- (2×1) Si(100) with H on every dimer atom, one each, etch step (*Si)2(*SiH)SiH + NH3(g) → (*Si)(*SiH)SiH(NH2) + *SiH (NH3 breaking the Si-Si back bond), surface unit cell of 1.18 nm²: ωB97M-V//r2SCAN+rVV10 (remark: not checked against measurements) energy of adsorption before the reaction step (negative if bound) -0.31 eV, ΔE<sub>rxn</sub> (separated reactants → product) 0.22 eV
- hydroxylated (0001) surface of α-quartz SiO<sub>2</sub> with 9.7 geminal Si-OH groups per nm², etch step (*O)2SiF2 + CH3F(g) → (*O)SiF3 + *OCH3 (CH3F breaking the Si-O back bond), 1.44 nm² supercell: HSE06-D3(BJ)//r2SCAN+rVV10 with a ωB97M-V cluster correction (remark: not checked against measurements) energy change on adsorption of the intact reactant (negative if bound) -0.40 eV, ΔE (separated reactants → product) 1.55 eV
- hydrogen-passivated germanium (110) surface outside the reaction site, reaction Si4H10(g) → Si2H5* + Si2H5* (dissociative adsorption) at two bonded surface atoms (bare Ge and bare Ge), surface cell area 1.36 nm²: HSE06-D3(BJ)//r2SCAN+rVV10 (remark: not checked against measurements) energy of adsorption before reaction, with negative values for bound states -0.91 eV, reaction energy ΔE, separated reactants → product -2.42 eV
- GaN(10-10) surface terminated by one NH<sub>2</sub> per top-layer Ga and one H per top-layer N, reaction N-H* + HfCl4 → N-HfCl3* + HCl (first ligand exchange), surface cell area 0.99 nm²: HSE06-D3(BJ)//r2SCAN+rVV10 (remark: not checked against measurements) energy of adsorption before reaction, with negative values for bound states -2.66 eV, reaction energy with both reactants and products at infinite separation -0.53 eV, ΔE<sub>rxn</sub> from the separated reactants to the separated products, at the most favourable site found -0.93 eV, energy change from separated reactants to products still adsorbed on the surface -2.27 eV, energy of desorption of the gaseous product 1.74 eV
- Si<sub>0.5</sub>Ge<sub>0.5</sub>(100)-(2×1) slab with every dimer atom bonded to a single Cl, etch step (*Ge)(*GeCl)(*Si)SiCl + Cl2(g) → (*GeCl)(*Si)SiCl2 + *GeCl (Cl2 breaking the Si-Ge back bond), surface unit cell of 1.22 nm²: rev-vdW-DF2//r2SCAN+rVV10 (remark: not checked against measurements; one random arrangement of the alloy) energy of adsorption before the reaction step (negative if bound) -0.19 eV, ΔE<sub>rxn</sub> (separated reactants → product) -1.40 eV
- β-Si<sub>3</sub>N<sub>4</sub> (0001) surface with NH<sub>2</sub> and NH densities of 6.0 and 6.0 nm⁻², respectively, reaction N-H* + AlMe2Cl → N-AlMeCl* + CH4 (first ligand exchange), surface cell area 1.50 nm²: RPBE//r2SCAN+rVV10 (remark: not checked against measurements) energy of adsorption before reaction, with negative values for bound states -0.81 eV, reaction energy with both reactants and products at infinite separation -0.91 eV, ΔE<sub>rxn</sub> from the separated reactants to the separated products, at the most favourable site found -1.09 eV, energy change from separated reactants to products still adsorbed on the surface -0.74 eV, energy of desorption of the gaseous product -0.18 eV
- otherwise H-terminated Si(001)-(2×1), reaction Ge2H6(g) → GeH3* + GeH3* (dissociative adsorption; GeH3 goes to the Si atom and GeH3 to the C atom) at the two atoms of one dimer (bare Si and bare C), surface cell area 2.36 nm²: r2SCAN+rVV10 (remark: not checked against measurements) energy of adsorption before reaction, with negative values for bound states -0.38 eV, reaction energy at the most stable site found, from separated reactants to product -2.26 eV
- AlN(10-10), with one NH2 on each top Al and one H on each top N, reaction N-AlMe2* + NH2 → N-AlMe(CH2)* + NH3 (hydrogen abstraction by a radical; following N-H* + AlMe3 → N-AlMe2* + CH4; the grafted Al is bonded to one N and one NH2 of the surface), 0.93 nm² cell: rev-vdW-DF2//r2SCAN+rVV10 (remark: not checked against measurements; no other adsorption site was searched) energy change on reactant adsorption (adsorbed minus separated) -0.20 eV
- clean (110) facet of rutile-structured TiO<sub>2</sub>, etch step COF2(g) → COF (on 1 O) + F (on 1 Ti) (COF2 breaking its C-F bond), surface unit cell of 1.15 nm²: RPBE//r2SCAN+rVV10 (remark: not checked against measurements; sensitive to the slab's thickness) energy of adsorption before the reaction step (negative if bound) 0.03 eV, ΔE<sub>rxn</sub> (separated reactants → product) -0.92 eV
- hydroxylated m-ZrO<sub>2</sub>(-111) (4.5 bridging OH nm⁻²), reaction (O)2Zr(NMe2)2* + H2O → (O)2Zr(NMe2)(OH)* + HNMe2 (co-reactant's ligand exchange; following O-H* + Zr(NMe2)4 → O-Zr(NMe2)3* + HNMe2 and then O-H* + O-Zr(NMe2)3* → (O)2Zr(NMe2)2* + HNMe2; the grafted Zr is bonded to four O of the surface), surface cell area 1.33 nm²: RPBE//r2SCAN+rVV10 (remark: not checked against measurements) energy of adsorption before reaction, with negative values for bound states -0.81 eV, reaction energy with both reactants and products at infinite separation -0.22 eV, ΔE<sub>rxn</sub> from the separated reactants to the separated products, at the most favourable site found -1.21 eV, energy change from separated reactants to products still adsorbed on the surface -0.78 eV, energy of desorption of the gaseous product 0.56 eV
- amorphous InGaZnO4 with 6.9 OH per nm², reaction O-Ta(NMe2)4* + H2O → O-Ta(NMe2)3(OH)* + HNMe2 (co-reactant's ligand exchange; following O-H* + Ta(NMe2)5 → O-Ta(NMe2)4* + HNMe2; the grafted Ta is bonded to two O of the surface), 1.16 nm² cell: rev-vdW-DF2//r2SCAN+rVV10 (remark: not checked against measurements; one patch of a glass that a learned potential made) energy of adsorption before reaction, with negative values for bound states -0.76 eV, reaction energy with both reactants and products at infinite separation -0.65 eV, energy change from separated reactants to products still adsorbed on the surface -0.86 eV, energy of desorption of the gaseous product 0.22 eV
- clean Si<sub>0.75</sub>Ge<sub>0.25</sub>(001)-(2×1) surface, reaction SiH2Cl2(g) → SiHCl2* + H* (dissociative adsorption) at the two atoms of one dimer (bare Si and bare Si), surface cell area 2.41 nm²: RPBE//r2SCAN+rVV10 (remark: not checked against measurements; one random arrangement of the alloy) energy of adsorption before reaction, with negative values for bound states 0.20 eV, reaction energy ΔE, separated reactants → product -1.60 eV
- a-Al<sub>2</sub>O<sub>3</sub> surface, OH coverage 7.2 nm⁻², etch step HBr(g) → Br (held as an anion, near the surface but with no covalent bond to it) + H (on 1 OH) (HBr splitting its H-Br bond, starting over Al and O), surface unit cell of 1.11 nm²: rev-vdW-DF2//r2SCAN+rVV10 (remark: not checked against measurements; one patch of a glass that a learned potential made; the surface is metastable, as it has a lower form) energy of adsorption before the reaction step (negative if bound) -0.47 eV, ΔE<sub>rxn</sub> (separated reactants → product) -0.39 eV, reaction energy of the same dissociation from separated reactants to the lowest-energy product found (bonding may differ from the equation) -1.02 eV
- amorphous HfF4, ligand transfer F* + Al(CH3)3 → CH3* + AlF(CH3)2, which hands CH3 to a top Hf atom (originally bonded to 6 F), 1.39 nm² cell: r2SCAN+rVV10 (remark: not checked against measurements; one site of one small amorphous model) energy of adsorption before the reaction step (negative if bound) -1.49 eV, energy of the separated products relative to the separated reactants 0.22 eV, reaction energy with products still adsorbed, relative to the separated reactants -1.63 eV, ΔE<sub>des</sub> of the gaseous product 1.85 eV
- am-HfO<sub>2</sub> with 6.7 F per nm² of surface, ligand transfer F* + Al(CH3)3 → CH3* + AlF(CH3)2, which hands CH3 to a top Hf atom (originally bonded to 5 F and 1 O), surface unit cell of 1.19 nm²: rev-vdW-DF2//r2SCAN+rVV10 (remark: not checked against measurements; one patch of a glass that a learned potential made; the surface is metastable, as it has a lower form) energy of adsorption before the reaction step (negative if bound) -0.96 eV, energy of the separated products relative to the separated reactants 0.17 eV, reaction energy with products still adsorbed, relative to the separated reactants -1.21 eV, ΔE<sub>des</sub> of the gaseous product 1.37 eV